Simulation summary

formula; space group; functional; remark; net spin moment [μB/atom]
CuXeI; P4/nmm, tetragonal; r²SCAN+D4; -; 0.0
YThN2; R-3m, rhombohedral; DFT (r2SCAN); -; 0.0
SrThSc2Si2; I4mm; DFT (PBEsol); -; 0.0
chalcopyrite zinc tin diarsenide; I-42d, tetragonal; r²SCAN+rVV10; -; 0.0
MgSnI4; P3m1, trigonal; r²SCAN+rVV10; -; 0.0
bcc beryllium; -; DFT (r2SCAN); -; 0.0
RbIr2Sb2; I4/mmm; DFT (r2SCAN); -; 0.0
LuOs2BC; Cmcm, orthorhombic; DFT (r2SCAN); -; 0.0
KBePS4; I-4; r²SCAN+rVV10; -; 0.0
Cs6S11; P1; r²SCAN+rVV10; -; 0.0
KMo3Se3; P63/m; DFT (PBE); -; 0.0
Li2SiO3; Aem2; DFT (PBEsol); -; 0.0
Na3BiS4; P-421c, tetragonal; r²SCAN+rVV10; -; 0.0
B82 Ni2In; -; DFT (r2SCAN); -; 0.0
HfPtAl; P-62m, hexagonal; DFT (r2SCAN); -; 0.0
Hf2CoCu; Fm-3m, cubic; DFT (r2SCAN); -; 0.1
NaBa3TaO6; R-3c, rhombohedral; DFT (r2SCAN); -; 0.0
NaTbCl4; P-1, triclinic; r²SCAN+rVV10; 4f moments left out; 0.0
Ca5Pt2; C2/c, monoclinic; DFT (r2SCAN); -; 0.0
ScTiPt2; Fm-3m, cubic; r²SCAN+rVV10; -; 0.0
ThRh2; P63/mmc, hexagonal; DFT (PBE); -; 0.0
Au2PbP2; Cmcm, orthorhombic; DFT (r2SCAN); -; 0.0
Zr3Nb2Si3; P63/mcm, hexagonal; DFT (r2SCAN); -; 0.0
TaVO5; Pnma, orthorhombic; r²SCAN+rVV10; -; 0.0
ScPd3H; Pm-3m, cubic; r²SCAN+rVV10; -; 0.0
calcium selenite; R-3, rhombohedral; r²SCAN+rVV10; -; 0.0
Sr2InN; Pmma, orthorhombic; r²SCAN+rVV10; -; 0.0
IrPTe; Pbca, orthorhombic; HSE06+D3; -; 0.0
CsPt4Ga4; I4/m, tetragonal; r²SCAN+rVV10; -; 0.0
Sc2SiI2; R-3m; r²SCAN+rVV10; -; 0.0
AcOs; Cmcm, orthorhombic; DFT (PBE); -; 0.0
ReTeS; F-43m; r²SCAN+rVV10; -; 0.0